Simulation summary

Calculations on CuO [I4/m] with r2SCAN yield a density of electronic states g(E) within roughly 0.4 eV on either side of the Fermi level of 0.540 states/eV per atom.
Calculations on shandite-type Tl2Pd3S2 with HSE06 yield an elastic constant C33 of 88.81 GPa, an elastic constant C44 of 18.01 GPa, a ν_VRH of 0.408, a polycrystalline P-wave velocity of 2.808 km s⁻¹, a vt (polycrystal) of 1.108 km s⁻¹ and a θD from elastic constants of 137.3 K.
Calculations on a neutral selenium vacancy (site 1 of 3) in CuLa6Se5 [C2/m] (36-atom host supercell) with HSE06 yield a density of electronic states g(E) within roughly 0.4 eV on either side of the Fermi level of 0.532 states/eV per atom.
Calculations on InAlSc2N4 [Pm] with GAM yield a static k value of 12.9.
With r2SCAN, we obtain for Ga substituting for Sn in CaZnSn [F-43m] (1 in 8) a unit-cell parameter a of 6.643 angstrom, an average distance from the dopant site to its 4 nearest neighbors of 2.804 angstrom and a per-atom volume change ΔV/V0 of -0.779 %.
Calculations on the (001) surface of PtRhSr4 [C2/c] (11.1-Å-thick slab) with WC yield a work function Φ of 1.53 eV.
Calculations on a neutral ruthenium vacancy (site 2 of 2) in Al16Ru7Ti6 [Fm-3m] (29-atom host supercell) with LDA yield a density of electronic states g(E) within roughly 0.4 eV on either side of the Fermi level of 0.725 states/eV per atom.
Calculations on the (100) surface of SrO2 [Cmcm] (7.7-Å-thick slab) with HSE12 (remark: doubtful: it includes the strain energy of another functional's geometry) yield a surface energy of 0.40 J m⁻².
With LDA, we obtain for a neutral Cr vacancy in CrCuAl2 [P4/mmm] (32-atom cell, from the pure elements) (remark: doubtful: it includes the strain energy of another functional's geometry) a formation enthalpy of 0.15 eV.
Calculations on the (11-20) surface of Ba4SiGe [R-3m] (13.9 Å film) with PET-MAD-S 1.6 (machine-learned potential) yield a surface energy of 0.55 J m⁻².
With PBEsol, we obtain for CoRh4 [R-3m] a formation energy per atom of 0.04 eV/atom.
With r2SCAN+rVV10, we obtain for a neutral nickel-on-hafnium antisite in Al3Ni4Hf [R-3m] (32-atom host supercell) a density of electronic states g(E) within roughly 0.4 eV on either side of the Fermi level of 0.516 states/eV per atom.
Calculations on an antimony atom occupying a sulfur lattice site (site 1 of 7) in V2Mo2S7Se [P1] (1 out of 14) with r2SCAN+D3(BJ)-ATM yield an energy of substitution of 2.29 eV.
Calculations on the (100) surface of BaMnIrAs2 [I-4m2] (7.9 Å film) with r2SCAN (remark: not the ground state) yield a nearest-neighbor distance averaged over all atoms of 2.607 angstrom, a slab thickness between the outermost nuclei of 6.552 angstrom and a shortest interatomic contact of 2.361 angstrom.
Calculations on SnHg3S4 [I-42m] with r2SCAN yield a mean atomic volume of 27.9 Å^3/atom.
Calculations on a lanthanum atom occupying a scandium lattice site in ScLuO3 [P6_3/mmc] (1 out of 6) with HSE06 (remark: doubtful: two programs disagree under PBEsol) yield an energy of substitution of 1.64 eV.
With r2SCAN, we obtain for the (0001) surface of Sn2Ta [P6_422] (12.3-Å-thick slab) a density of electronic states g(E) within roughly 0.2 eV on either side of the Fermi level of 0.813 states/eV per atom.
With r2SCAN+rVV10, we obtain for a 2D sheet of Mn2PbBr6 [C2/m] (2-layer-thick film) an electron affinity χ of 3.80 eV.
With LDA, we obtain for GaAlAg2S4 [I-4] a θD from elastic constants of 275.7 K.
With r2SCAN+rVV10, we obtain for a neutral chromium vacancy in CrTi2Zr2N5 [I4/mmm] (50-atom cell, chemical potentials of the pure elements) a formation enthalpy of -0.07 eV.
With PET-OMat-S (machine-learned potential), we obtain for the (10-10) surface of Au2U [P6/mmm] (8.3-Å-thick slab) (remark: not the ground state) a surface energy of 1.29 J m⁻².
With WC, we obtain for a neutral indium vacancy (site 2 of 2) in ordered In0.375Ga0.625P [Pmm2] (32-atom host supercell) a calculated largest Eg near the Fermi energy of 0.922 eV and a calculated E_LUMO − E_HOMO of 0.000 eV.
With HSE06, we obtain for a neutral tin vacancy in Sn2Au5Sb2 [C2/m] (27-atom host supercell) a density of electronic states g(E) within roughly 0.4 eV on either side of the Fermi level of 0.334 states/eV per atom.
Calculations on a rhodium atom occupying an yttrium lattice site in Y2C3N6 [P-1] (1 out of 6) with r2SCAN yield an energy of substitution of 8.38 eV.